DFT results

The Va_Cu[0] defect (8-fold site) in tetragonal Cu2Ga2NiPdZr2 [P-4m2, no. 115] (32-atom cell) was studied in r2SCAN+rVV10, where its D(E) averaged from about 0.4 eV below to about 0.4 eV above EF equals 0.430 states/eV per atom.
A neutral Ca-on-As antisite in CaYNi2As2 [P63/mmc] (36-atom cell) was studied in HSE06, where its D(E) averaged from about 0.4 eV below to about 0.4 eV above EF equals 0.274 states/eV per atom.
The Va_Sr[0] defect (9-fold site) in tetragonal InIr2SiSr2 [P4mm, no. 99] (24-atom cell) was studied in HSE06, where its D(E) averaged from about 0.4 eV below to about 0.4 eV above EF equals 0.322 states/eV per atom.
The Va_Sc[0] defect in orthorhombic OSc2Zr [Cmmm, no. 65] (36-atom cell) was studied in r²SCAN, where its D(E) averaged from about 0.4 eV below to about 0.4 eV above EF equals 0.859 states/eV per atom.
Within AM05, the Va_Sn[0] defect (site 2 of 3) in tetragonal InLa2Pd3Sn4 [P-4m2, no. 115] (30-atom cell) is found to have a D(E) averaged from about 0.4 eV below to about 0.4 eV above EF of 0.470 states/eV per atom.
The Si_Ga defect in trigonal AlAs2Ga [P-3m1, no. 164] (1 in 9) was studied in r2SCAN+SOC, where its D(E) averaged from about 0.4 eV below to about 0.4 eV above EF equals 0.308 states/eV per atom.
Within r2SCAN+SOC, the Li_i[0] defect in monoclinic GeSn [Cm, no. 8] (36-atom cell) is found to have a D(E) averaged from about 0.4 eV below to about 0.4 eV above EF of 0.137 states/eV per atom.
Within HSE06+D3(BJ), trigonal Nb2SSeSi [P3m1, no. 156] is found to have a D(E) averaged from about 0.4 eV below to about 0.4 eV above EF of 0.291 states/eV per atom.
tetragonal GaNSc2Zr [P4/mmm, no. 123] was studied in optB86b-vdW, where its D(E) averaged from about 0.4 eV below to about 0.4 eV above EF equals 0.524 states/eV per atom.
A neutral Si-on-Nb antisite in NbWGeSi3 [P4mm] (24-atom cell) was studied in PBEsol, where its D(E) averaged from about 0.4 eV below to about 0.4 eV above EF equals 0.324 states/eV per atom.
Within r2SCAN+D3(BJ), a neutral C interstitial in LaPt2ZnSi [P4/nmm] (30-atom cell) is found to have a D(E) averaged from about 0.4 eV below to about 0.4 eV above EF of 0.518 states/eV per atom.
Within PBEsol, the Va_Cu[0] defect in rhombohedral Al4CoCu2 [R-3m, no. 166] (28-atom cell) is found to have a D(E) averaged from about 0.4 eV below to about 0.4 eV above EF of 0.493 states/eV per atom, an electron spin polarization in an energy window around EF of -13.21 %, a net magnetic moment of the simulation cell (spin only) of 2.216 μ_B and a largest atomic spin magnetic moment of 0.631 μ_B.
The Va_Y[0] defect (site 2 of 2) in orthorhombic GeTe2Y3 [Immm, no. 71] (30-atom cell) was studied in PBEsol, where its D(E) averaged from about 0.4 eV below to about 0.4 eV above EF equals 0.264 states/eV per atom.
Within HSE06, the Cl_Te defect in Th3P4-type La3Te4 (1 in 16) is found to have a D(E) averaged from about 0.4 eV below to about 0.4 eV above EF of 0.550 states/eV per atom.
Within r²SCAN, the Zr_U defect in tetragonal Co2InU2 [P4/mbm, no. 127] (1 in 12) is found to have a D(E) averaged from about 0.4 eV below to about 0.4 eV above EF of 1.586 states/eV per atom.
hexagonal Ge2V [P6222, no. 180] was studied in SCAN, where its D(E) averaged from about 0.4 eV below to about 0.4 eV above EF equals 0.506 states/eV per atom.
Within r2SCAN+rVV10, the Pb_Mo defect (next to 8 Mo and 4 Ru) in monoclinic CoMo5Ru8 [Cm, no. 8] (1 in 15) is found to have a D(E) averaged from about 0.4 eV below to about 0.4 eV above EF of 0.921 states/eV per atom.
Within r²SCAN, the Va_Sc[0] defect (next to 1 Ga, 7 Ru and 6 Sc) in rhombohedral GaRu3Sc4 [R-3m, no. 166] (32-atom cell) is found to have a D(E) averaged from about 0.4 eV below to about 0.4 eV above EF of 0.503 states/eV per atom.
Within MS0, a neutral Si vacancy (site 4 of 5) in HfCo2NiSi5 [P3m1] (36-atom cell) is found to have a D(E) averaged from about 0.4 eV below to about 0.4 eV above EF of 0.330 states/eV per atom.
The Sn_Al defect in hexagonal AlIrLu [P-62m, no. 189] (16.7% Sn) was studied in HISS, where its D(E) averaged from about 0.4 eV below to about 0.4 eV above EF equals 0.436 states/eV per atom.
The Ge_Cu defect (site 1 of 2) in tetragonal AsCu3S4 [I-42m, no. 121] (1 in 12) was studied in HSE12s, where its D(E) averaged from about 0.4 eV below to about 0.4 eV above EF equals 0.084 states/eV per atom.
Within PBEsol, orthorhombic FeMnNi9Pt [Amm2, no. 38] is found to have a D(E) averaged from about 0.4 eV below to about 0.4 eV above EF of 1.214 states/eV per atom, an electron spin polarization in an energy window around EF of -30.96 %, a largest atomic spin magnetic moment of 3.194 μ_B and a ΔH_mix relative to Fe2PtNi9 (Cmmm) and Mn2PtNi9 (Cmmm) of 0.225 meV/atom.
Within PBEsol, monoclinic CoFe2Mn2 [Cm, no. 8] is found to have a D(E) averaged from about 0.4 eV below to about 0.4 eV above EF of 1.496 states/eV per atom, an electron spin polarization in an energy window around EF of 3.03 % and a largest atomic spin magnetic moment of 1.662 μ_B.
Ti4SiN3 [P63/mmc] was studied in LDA, where its D(E) averaged from about 0.4 eV below to about 0.4 eV above EF equals 0.475 states/eV per atom.